Computed values

Cd3AuBa (I4mm, #107) by DFT (LDA) → density of states within about 0.2 eV of the Fermi level 0.587 states/eV per atom
A15 Mo3Sn (Pm-3n) by DFT (r2SCAN) → density of states within about 0.2 eV of the Fermi level 0.566 states/eV per atom, shear modulus (Hill average) 111.7 GPa, Young's modulus (Hill average) 288.6 GPa, elastic constant C11 422.6 GPa, elastic constant C12 135.5 GPa, elastic constant C44 94.40 GPa
BaPdCuGa (R3m), +1.5% biaxial strain in the (0001) plane by r2SCAN+SOC → density of states within about 0.2 eV of the Fermi level 0.570 states/eV per atom, mean Fermi velocity 5.280 10⁵ m/s, energy relative to the unstrained cell 4.906 meV/atom, mean in-plane stress, positive in tension 2.310 GPa
CaAg5In (I-4m2) by DFT-PBEsol → density of states within about 0.2 eV of the Fermi level 0.371 states/eV per atom
Ta3V2 (I4/mmm) by HLE17 → density of states within about 0.2 eV of the Fermi level 1.797 states/eV per atom
W2TiN3 (Cm, #8) by AM05 → density of states within about 0.2 eV of the Fermi level 0.321 states/eV per atom
Cu2In (P4/nmm) by AM05 → density of states within about 0.2 eV of the Fermi level 0.366 states/eV per atom
Zr3Y (P-6m2, #187) by DFT (r2SCAN) → density of states within about 0.2 eV of the Fermi level 1.044 states/eV per atom, mean Fermi velocity 2.401 10⁵ m/s, Drude plasma energy (mean over directions) 2.821 eV, Drude plasma energy (in the basal plane) 3.191 eV, Drude plasma energy (along c) 1.872 eV, resistivity times mean free path, ρλ (mean over directions) 21.30 10⁻¹⁶ Ω m²
IrTa7 (Pm-3, #200) by hybrid DFT (HSE06) → density of states within about 0.2 eV of the Fermi level 0.617 states/eV per atom
AuK2Br2Cl2 (Cmmm, #65), (001)-plane biaxial strain: -1.5%, cell clamped out of plane by optB86b-vdW → density of states within about 0.2 eV of the Fermi level 0.409 states/eV per atom, energy relative to the unstrained cell 2.290 meV/atom, mean in-plane stress, positive in tension -0.719 GPa
AlTaTiC (P-3m1, #164) by r2SCAN+SOC → density of states within about 0.2 eV of the Fermi level 0.260 states/eV per atom, energy relative to the P63mc structure 31.12 meV/atom
Sn5Ge2Si3 (R3m), at 1 GPa by rev-vdW-DF2 → density of states within about 0.2 eV of the Fermi level 0.174 states/eV per atom